When interstitial F paired with a Hf substitutional on In in cubic In2O3 (charge +1, spin 1/2, on the In site with 6 O at a mean 2.19 Å, about C1 symmetry, nucleus: Hf with 1 F at 2.07 Å and 6 O at 2.07 to 2.17 Å, part of the defect, 2.12 Å from the atom with the most spin) is calculated with PBEsol on HSE06 geometries (remark: a lower, rearranged state exists; the isotropic part lacks core polarization), the isotropic ¹⁷⁷Hf hyperfine coupling a is -12.2 MHz and the axial ¹⁷⁷Hf hyperfine coupling b (A∥ = a + 2b) is -0.05 MHz. When Au on Al's site in α-Al2O3 (R-3c) (charge +1, spin 1/2, about C1 symmetry, nucleus: O with 3 Al at 1.91 to 2.08 Å and 1 Au at 2.01 Å, 2.01 Å from the atom with the most spin) is calculated with hybrid DFT (HSE06), the principal ¹⁷O hyperfine value (smallest in size) is -8.75 MHz, the principal ¹⁷O hyperfine value (middle in size) is -8.80 MHz, the principal ¹⁷O hyperfine value (largest in size) is -29.7 MHz and the core-polarization part of the isotropic ¹⁷O hyperfine coupling is 5.15 MHz.